{"formula": "Mn3SrO4", "sg": "P-43m", "xc": "r2SCAN+U", "volume per atom [Å³/atom]": 14.9}
{"formula": "AlScMgSiN4", "sg": "Pc", "xc": "HSE06", "calculated minimum direct band gap [eV]": 4.83}
{"formula": "ordered Zr0.5Ti0.5Mn2", "sg": "R3m", "xc": "r2SCAN", "G [GPa]": 83, "E-modulus [GPa]": 180}
{"formula": "PbCrO4", "sg": "I41/amd", "measured": "PbCrO4 (P21/c): cohesive energy 2519.2 kJ/mol (standard enthalpy of atomisation at 298 K); PbCrO4 (monoclinic, P21/c): density 6.12 g/cm³ (288 K)", "xc": "r2SCAN+rVV10", "theoretical density [g/cc]": 5.83, "formation energy with respect to competing phases [meV per atom]": 18, "cohesive energy of the solid [eV atom⁻¹]": 4.82}
{"formula": "SiPN3", "sg": "Cc", "xc": "r2SCAN", "theoretical density [g/cc]": 2.99, "formation energy with respect to competing phases [meV per atom]": 8, "cohesive energy of the solid [eV atom⁻¹]": 5.30}
{"formula": "Sc2NbO5", "sg": "Cmcm", "xc": "r2SCAN", "calculated band gap Eg [eV]": 0.27}
{"formula": "WSc2B6", "sg": "R-3m", "xc": "r2SCAN", "ΔHf [eV atom⁻¹]": -0.85}
{"formula": "Ag2HgGeTe4", "sg": "I-4", "case": "(110) surface", "xc": "r2SCAN+D4", "surface energy per unit area [J m-2]": 0.41}